Calculated properties

| Compound | Symmetry | Case | Functional | Remark | Result |
|---|---|---|---|---|---|
| In2SSe | P-6m2 | -1% [11-20] uniaxial strain | PBE+D3(BJ) | - | lattice constant c 16.52 Å; density 5.091 g/cm³; mean distance to the nearest neighbour 2.593 Å; shortest distance from S to its first shell of neighbours 2.548 Å; longest distance from S to its first shell of neighbours 2.553 Å; mean transverse strain 0.262 % |
| AsIn3PSb | Cm | - | PBE+D4 | - | volume 29.7 Å³ per atom |
| AlGaInN3 | P3m1 | - | HSE06@PBE | - | computed smallest direct gap 1.943 eV |
| C2HfSi | P63mc | - | PET-MAD-S 1.6 (machine-learned potential) | - | elastic constant C44 42.30 GPa; Poisson's ratio (Hill average) 0.308; longitudinal speed of sound in a polycrystal 5.918 km/s; transverse speed of sound in a polycrystal 3.117 km/s; elastic Debye temperature 440.0 K |
| Mo3N4Ti | P2/m | under biaxial strain of -2.4% in the (100) plane | r²SCAN | - | volume 9.6 Å³ per atom |
| Al3As5Ga3N | Pmm2 | under biaxial strain of -1.6% in the (001) plane | optB88-vdW | doubtful | mean electron mass 0.07 electron masses |
| BiLiO6Te | Imma | under biaxial strain of +1.5% in the (001) plane | r²SCAN | - | longest distance from O to its first shell of neighbours 2.111 Å; strain normal to the (001) plane -1.130 % |
| Ni6SbTe2 | I4mm | - | LDA | - | volume 14.5 Å³ per atom |
| MoO4Se | P2/m | at 5 gigapascals | PBEsol | - | lattice constant a 4.563 Å; lattice constant b 3.221 Å; lattice constant c 4.567 Å; density 5.910 g/cm³; mean distance to the nearest neighbour 1.963 Å; shortest distance from Se to its first shell of neighbours 2.008 Å |
| Fe2P3YZn | Cmcm | - | PBE | - | lattice constant a 3.914 Å; lattice constant b 6.736 Å; lattice constant c 18.49 Å |
| CdMg2S4Zn | I-42m | - | PBE | - | hole mass (harmonic mean over directions) 0.508 m_e; shear modulus (Hill average) 21.60 GPa; Young's modulus (Hill average) 57.69 GPa; elastic constant C11 76.26 GPa; elastic constant C12 50.63 GPa |
| AsNbPTa | Imm2 | under biaxial strain of +1.6% in the (001) plane | PBEsol | - | density of states within about 0.2 eV of the Fermi level 0.185 states/eV per atom |
| BrCl5Cs2Pb2 | Cmmm | - | PET-OMAD-S (machine-learned potential) | - | energy of formation -1.52 eV per atom |
| CuAu-I ordered As2GaIn | - | - | LDA | - | lowest optical phonon at the zone centre (negative if imaginary) 56.32 cm⁻¹ |
| Ag3Co2Cu11 | P3m1 | - | PW91 | - | net moment 0.19 μB per atom |
| HfW2TiSi4 | Pmm2 | at 10 GPa | PBEsol | - | density 10.22 g/cm³; mean distance to the nearest neighbour 2.572 Å; mean distance from the W site to its 12 nearest neighbours 2.734 Å |